Computed values

[CCSD(T)//ωB97X-D3(BJ)] gas-phase conversion of TiF₄ to Ti(CH₃O)F₃ via protonolysis by CH₃OH with release of HF (remark: the same calculation in ωB97M-V missed its lab check on transition metals' reaction enthalpies): reaction enthalpy ΔHr (298 K) = 10.2 kJ/mol